Simulation summary

Q: What does HSE06+D3 give for CdAsO2Cl in P1?
A: The magnetic moment per atom is 0.00 Bohr magnetons per atom.

Task: estimate the GGA-PBE result for LaCuGa3 in #107.
Answer: magnetic moment per atom 0.00 Bohr magnetons per atom

Q: What does r2SCAN+U give for CoPdF4 in #109?
A: The calculated VBM–CBM gap is 1.86 eV.

Task: estimate the HSE result for Li3In2AlSn3 in P3m1.
Answer: calculated VBM–CBM gap 0.30 eV

Task: estimate the r²SCAN result for Na2FeHfS4 in I-4.
Answer: density 3.34 g/cm3, ΔE vs. competing phases 175 meV atom⁻¹ and cohesive energy per atom 4.38 eV atom⁻¹

Task: estimate the r²SCAN result for Ti2CuAl5 in #123.
Answer: cell volume per atom 14.9 Å3/atom

Task: estimate the r²SCAN result for LiCuGe in #141.
Answer: density 5.59 g/cm3, ΔE vs. competing phases 34 meV atom⁻¹, cohesive energy per atom 3.32 eV atom⁻¹ and N(EF) 0.26 per eV per atom

Task: estimate the r2SCAN+rVV10 result for Cs2NiGeCl6 in #225.
Answer: E_f -1.60 eV atom⁻¹